Computed values

Within r2SCAN, GaCu11 (Cmmm, orthorhombic) is found to have an elastic constant (C44) of 87.8 GPa, an elastic constant (C55) of 85.4 GPa and an elastic constant (C66) of 85.4 GPa.
Y8Ga3Te4S (R-3m) was studied in r2SCAN+rVV10, where its volume equals 26.8 Å³/atom.
AlGaZnSc (Pmmm, orthorhombic) was studied in r2SCAN, where its colour CIELAB (L*) equals 82, its colour CIELAB (a*) equals -1, its colour CIELAB (b*) equals -3 and its colour CIELAB (C*) equals 3.
Am3Mn4LaO12 (Pm, monoclinic) was studied in HSE06, where its theoretical least direct gap equals 1.58 eV.
C13H10Cl2O3S (P-1) was studied in r2SCAN+rVV10, where its energy of formation equals -0.21 eV/atom.
Within r2SCAN+U, CuRb2ClF3 (Aea2, orthorhombic) is found to have a net moment of 0.14 μB/atom.
Ru2Rb3O6 (R3, rhombohedral) was studied in r2SCAN shifted to the HSE06 gap, where its theoretical onset above band gap equals 0.00 eV, its onset of direct absorption at 10 per μm equals 1.59 eV, its direct absorption at 589 nm equals 0.19 per μm and its efficiency of an ideal solar cell 0.5 μm thick by direct absorption equals 24.4 %.
Within r2SCAN, Cu3NaO2 (Ibam, orthorhombic) is found to have a mean Bader basin volume (Na) of 7.6 Å³, a mean Bader basin volume (Cu) of 14.7 Å³ and a mean Bader basin volume (O) of 12.2 Å³.
MoW2Nb (F-43m, cubic) was studied in r2SCAN, where its elastic constant (C11) equals 482 GPa, its elastic constant (C12) equals 168 GPa and its elastic constant (C44) equals 101 GPa.
Within r2SCAN, ordered Mg0.75Zn0.25O (Pmmm, orthorhombic) is found to have an electron mass (along c) of 0.34 m_e, an electron mass (along a) of 0.35 m_e and an electron mass (along b) of 0.35 m_e.
In5YSr4 (P4/mmm, tetragonal) was studied in r2SCAN (remark: metallic, and in good metals electrons carry most of the heat), where its bulk over shear modulus equals 1.70, its longitudinal sound speed equals 3.45 km/s, its transverse sound speed equals 1.98 km/s, its mean sound speed equals 2.20 km/s, its Debye temperature equals 207 K and its minimum lattice thermal conductivity equals 0.41 W/(m K).
Ac3FeO6 (Cmc21) was studied in HSE06, where its sizes of the largest moments within atomic spheres (Fe) equals 3.78 μB and its sizes of the largest moments within atomic spheres (O) equals 0.20 μB.
CuSmSb2 (P4/nmm, tetragonal) was studied in r2SCAN (remark: metallic, and in good metals electrons carry most of the heat), where its electronic thermal conductivity by Wiedemann Franz at 300 K equals 34 W/(m K), its bulk over shear modulus equals 2.36, its longitudinal sound speed equals 3.82 km/s, its transverse sound speed equals 1.99 km/s, its mean sound speed equals 2.22 km/s, its Debye temperature equals 231 K and its minimum lattice thermal conductivity equals 0.53 W/(m K).
Within r2SCAN, Rh2YP2 (P4/nmm, tetragonal) is found to have an elastic constant (C11) of 233 GPa, an elastic constant (C12) of 141 GPa, an elastic constant (C13) of 141 GPa, an elastic constant (C33) of 272 GPa, an elastic constant (C44) of 70.4 GPa and an elastic constant (C66) of 67.0 GPa.
PaCu2K2Te4 (C2/m, monoclinic) was studied in r2SCAN+rVV10, where its volume equals 30.0 Å³/atom.
SnCu3Ni4 (Pmma, orthorhombic) was studied in r2SCAN, where its states at Fermi level with spin-orbit coupling equals 0.50 per eV per atom.